{"compound": "transition state of the gas-phase silylation Ir(cod)Cp + SiH4 → Ir(SiH3)(cod) + CpH", "system": "singlet path, step 1 of 2; cod: 1,5-cyclooctadiene", "method": "ωB97X-D3(BJ)", "Ir-C distance (bond that the reaction breaks) [Å]": 2.18, "Ir-C Mayer bond order (bond that the reaction breaks)": 1.58, "H-Si distance (bond that the reaction breaks) [Å]": 1.50, "H-Si Mayer bond order (bond that the reaction breaks)": 0.81, "Ir-Si distance (bond that the reaction forms) [Å]": 2.99, "Ir-Si Mayer bond order (bond that the reaction forms)": 0.18}